Calculated properties

Cu3SeS2 [I-4m2] | G₀W₀@r2SCAN | single-shot GW inelastic MFP of excited electrons at 5 eV 4.2 nm | G0W0 quasiparticle lifetime of holes 2 eV below the Fermi level 2.2 fs | hole IMFP at 2 eV (G0W0) 0.5 nm
Cu4Zn3Al [#229] | G₀W₀@r2SCAN | single-shot GW inelastic MFP of excited electrons at 5 eV 5.1 nm | G0W0 quasiparticle lifetime of holes 2 eV below the Fermi level 15.1 fs | hole IMFP at 2 eV (G0W0) 9.1 nm
Ga2CN [P-4m2] | G₀W₀@r2SCAN | single-shot GW inelastic MFP of excited electrons at 5 eV 4.4 nm | G0W0 quasiparticle lifetime of holes 2 eV below the Fermi level 2.7 fs | hole IMFP at 2 eV (G0W0) 1.5 nm